First-principles data

γ-YDS (No. 14), yttrium-site titanium, 1 out of 8
functional: DFT-HSE06
theoretical energy gap between occupied and unoccupied states: 3.272 eV
total magnetization of the cell: 1 Bohr magnetons
maximum local spin moment: 0.899 Bohr magnetons

rhombohedral Si2GeSn (No. 160)
functional: DFT (LDA)
theoretical energy gap between occupied and unoccupied states: 0.098 eV

monoclinic In5Ga2AsSb6 (No. 8)
functional: DFT-HSE06
theoretical energy gap between occupied and unoccupied states: 0.025 eV

monoclinic Hg7Se3Te4 (No. 8)
functional: DFT-HSE06
theoretical energy gap between occupied and unoccupied states: 0.068 eV